First-principles data

According to LAK on r2SCAN geometries, an O atom (bonded to 2 In, 1 Ga and 1 Zn at 1.91 to 2.41 Å) in amorphous InGaZnO4 (defect-free, quenched sample 3) (remark: such values missed their lab check; a learned potential made the glass) has a quadrupole coupling C_Q of ¹⁷O of -2.11 MHz.